DFT results

formula & system & theory & remark & nearest-neighbour distance dNN of K (neighbour: Se), charge +1 [Å] & displacement of K from the lattice site in charge state +1 [Å] & nearest-neighbour distance dNN of K (neighbour: Se), charge 0 [Å] & displacement of K from the lattice site in charge state 0 [Å] & nearest-neighbour distance dNN of K (neighbour: Se), charge -1 [Å] & displacement of K from the lattice site in charge state -1 [Å] \\
\hline
2H-molybdenum diselenide & K_Mo & hybrid DFT (HSE06) & this charge state isn't settled & 2.75 & 0.67 & 2.75 & 0.48 & 2.79 & 0.04 \\